1. ordered In0.2Al0.8N in Imm2: GGA-PBEsol Hill-averaged shear modulus GH 101.7 GPa, aggregate Young's modulus Y (VRH) 257.8 GPa, Poisson's ratio (Voigt–Reuss–Hill average) 0.268, empirically estimated Vickers hardness 15.35 GPa, polycrystalline longitudinal sound velocity 8.645 km s⁻¹